[DFT-HSE06] BN [F-43m], C on N's site next to C on N's site, charge +1, spin 1/2, about C2v symmetry, nucleus: B with 4 N at 1.56 to 1.57 Å, 2.82 Å from the atom with the most spin (remark: in a test radical the isotropic part was over 25% off the all-electron value): isotropic ¹¹B hyperfine coupling a = -3.34 MHz, axial ¹¹B hyperfine coupling b (A∥ = a + 2b) = -0.42 MHz